DFT results

[r²SCAN] Sr3Zn2Al7 in R-3m: energy of formation = -0.3 eV per atom
[r²SCAN] ZrRhPdAu in Pmmm: energy of formation = -0.8 eV per atom
[r²SCAN] orthorhombic CrMo₂V₃ in #65: energy of formation = -0.1 eV per atom
[r²SCAN] trigonal Co₄MoTa in #164: energy of formation = 0.0 eV per atom
[r²SCAN] Y6Co2Ga in Immm: energy of formation = -0.2 eV per atom
[r2SCAN+rVV10] RbTbIn2I6 in R3: energy of formation = -1.1 eV per atom
[r²SCAN] Ta2V3Si in R-3m: energy of formation = -0.4 eV per atom
[r²SCAN] trigonal PtBaSbO₆ in #149: energy of formation = -1.6 eV per atom
[r²SCAN] hexagonal AgCuPdMg₃Y₃ in #174: energy of formation = -0.4 eV per atom
[r2SCAN+rVV10] monoclinic TcTlCsBr₆ in #5: energy of formation = -1.0 eV per atom
[r²SCAN] cubic PdMg₂ in #227: energy of formation = -0.5 eV per atom
[r²SCAN] tetragonal AuCo₂Sc₅ in #140: energy of formation = -0.4 eV per atom
[r²SCAN] monoclinic PtNiFe in #8: energy of formation = -0.2 eV per atom
[r²SCAN] SrPdIn5 in P4/mmm: energy of formation = -0.5 eV per atom
[r²SCAN] tetragonal Co₂CaN₂ in #140: energy of formation = -0.3 eV per atom
[r2SCAN+rVV10] orthorhombic ordered Rb₀.₅Na₀.₅AgCl₂ in #23: energy of formation = -1.4 eV per atom
[r2SCAN+U] orthorhombic CoLi₄F₇ in #44: energy of formation = -2.8 eV per atom
[r²SCAN] tetragonal Ir₂V₅Ta in #115: energy of formation = -0.5 eV per atom
[r²SCAN] orthorhombic Al₉Nb₂Y₃ in #71: energy of formation = -0.4 eV per atom
[r²SCAN] orthorhombic BiAg₅Se₄ in #71: energy of formation = -0.1 eV per atom
[r²SCAN] Mg2ZnSi2 in P-1: energy of formation = 0.0 eV per atom
[r2SCAN+rVV10] orthorhombic C₄H₅BrN₂S in #29: energy of formation = -0.1 eV per atom
[r²SCAN] tetragonal ZnPt₂ScLa in #119: energy of formation = -1.1 eV per atom
[r²SCAN] tetragonal Rh₂DyB₂C in #139: energy of formation = -0.7 eV per atom